Computed values

When Cu_5 on Si(100)-(2×1) fully terminated by Cl at one Cl per dimer atom (lowest total energy among the structures sampled, no cluster-surface reaction) is calculated with r2SCAN+rVV10 (remark: this method missed its lab check; an atom lies within the surface; rests on an intact structure that is metastable against reacting with the surface), the fragmentation energy into adsorbed clusters of 3 and 2 atoms is 0.95 eV.